Computed values

With DFT-HSE06, we obtain for the point defect C<sub>N</sub> in Y<sub>5</sub>N (R-3m, No. 166) (1 out of 4) an electronic DOS in a window of about ±0.4 eV centered on the Fermi energy of 0.904 states/eV per atom.